the reaction MoI4(g) + SiH4(g) → Mo(s) + SiI4(g) + 2 H2(g) was studied in r2SCAN+rVV10//rev-vdW-DF2 (remark: this method missed its lab check, putting depositions too far uphill), where its electronic reaction energy equals -1.40 eV, its reaction free energy with each gas at 1 bar (200 °C) equals -1.78 eV, its reaction free energy with each gas at 1 bar (300 °C) equals -1.85 eV and its reaction free energy with each gas at 1 bar (400 °C) equals -1.92 eV.

Within optB88-vdW//rev-vdW-DF2, the reaction Ru(PhEt)(chd)(g) + 28 H2O(g) → Ru(s) + 14 CO2(g) + 37 H2(g) (PhEt: ethylbenzene, chd: 1,3-cyclohexadiene) (remark: this method missed its lab check, putting depositions too far uphill) is found to have an electronic reaction energy of 11.40 eV, a reaction free energy with each gas at 1 bar (200 °C) of -6.45 eV, a reaction free energy with each gas at 1 bar (300 °C) of -8.80 eV and a reaction free energy with each gas at 1 bar (400 °C) of -11.26 eV.